r²SCAN+rVV10 run on Na2CeI6 (R-3) finished: V/N = 39.5 Å^3/atom
HSE06 run on C20H32Cl2MnN4O12 (P-1) finished: computed minimum direct band gap = 2.51 eV
r²SCAN run on Ti3SbN (Cmcm) finished: dNN(Ti–N) = 2.09 Å, dNN(Ti–Sb) = 2.79 Å
r²SCAN+U shifted to the HSE06 gap run on Rb2GeVF6 (Fm-3m) finished: direct-transition absorption onset at α = 10 × 10⁴ cm⁻¹ = 6.28 eV, coefficient of direct absorption for 589 nm light = 0.00 per μm, photovoltaic efficiency limit of a 0.5 μm film from direct optical transitions = 0.8 %
r²SCAN run on NiCuP (P4/nmm) finished: incompressibility = 157 GPa
r²SCAN run on Pt3Al5Si (C2/c) finished: real permittivity ε′ at 633 nm = -14, imaginary part of the dielectric function at 633 nm = 4.6
r²SCAN run on KNaReH9 (Pnma) finished: energy above the ground-state hull = 0.0 meV per atom, atomisation energy per atom = 2.86 eV atom⁻¹, D_calc = 3.45 g cm⁻³, spin-orbit-corrected formation energy per atom = -0.308 eV atom⁻¹
r²SCAN+rVV10 run on C16H15BrN2S2 (P-1) finished: principal component of the electric field gradient at the bromine site = 81.7 ×10²¹ V/m², EFG asymmetry parameter η at the Br site = 0.04, magnitude of CQ(Br) = 610 MHz, max. NQR freq. (Br) = 305 MHz
r²SCAN run on MgGa2GeO6 (C2/c) finished: V/N = 11.8 Å^3/atom
HSE06 run on Tl2UTe2O8 (P-1) finished: computed Eg = 3.28 eV
r²SCAN+U run on CaNi2O3(O2) (Pmmn) finished: energy above the ground-state hull = 124 meV per atom, D_calc = 3.84 g cm⁻³
r²SCAN+rVV10 run on Rb4CdBr6 (R-3c) finished: average Bader charge of Rb = 0.85 e, average Bader charge of Cd = 1.07 e, average Bader charge of Br = -0.74 e
HSE06 run on KMgTiBr6 (Cc) finished: computed Eg = 2.65 eV
r²SCAN run on Ag3PbBr2F6 (C2/m) finished: dNN(Pb–F) = 2.08 Å, dNN(Ag–F) = 2.41 Å, dNN(Ag–Br) = 2.58 Å
r²SCAN run on CaAu3AlSn (C2/c) finished: real permittivity ε′ at 633 nm = -15, imaginary part of the dielectric function at 633 nm = 21
r²SCAN run on Ag3Zn2 (Fdd2) finished: D(EF) = 0.21 per eV per atom
r²SCAN run on La2NiIr3P4 (P-4m2) finished: V/N = 16.9 Å^3/atom
r²SCAN shifted to the HSE06 gap run on indium tellurate (P321) finished: long-wavelength refractive index = 1.94, ε_inf = 3.75, optical constant n at 589 nm = 1.98, zero-frequency electronic birefringence Δn(0) = 0.028, refractive-index anisotropy at 589 nm = 0.026, Abbe no. = 30
r²SCAN+U run on CuFe(PO4)2 (P1) finished: enthalpy of formation = -1.87 eV atom⁻¹
r²SCAN run on Sr2NiRh3Sn4 (P-4m2) finished: D_calc = 7.67 g cm⁻³
r²SCAN run on CaY2AgAu2Al3 (Amm2) finished: principal component of the electric field gradient at the calcium site = 1.21 ×10²¹ V/m², EFG asymmetry parameter η at the Ca site = 0.92, magnitude of CQ(Ca) = 1.19 MHz, max. NQR freq. (Ca) = 0.232 MHz, principal component of the electric field gradient at the yttrium site = 2.59 ×10²¹ V/m², EFG asymmetry parameter η at the Y site = 0.16
r²SCAN run on Ba2GaGe3 (Fmmm) finished: average Bader charge of Ba = 1.20 e, average Bader charge of Ga = -0.23 e, average Bader charge of Ge = -0.72 e
r²SCAN run on β-BaHf(PO4)2 finished: computed volume deformation potential of the minimum direct band gap = 0.57 eV, hydrostatic bulk modulus = 65.6 GPa
r²SCAN run on Nb3Ir2In3 (P-62m) finished: reflectivity (450 nm) = 51 %, reflectivity (550 nm) = 55 %, reflectivity (633 nm) = 54 %, reflectivity (650 nm) = 55 %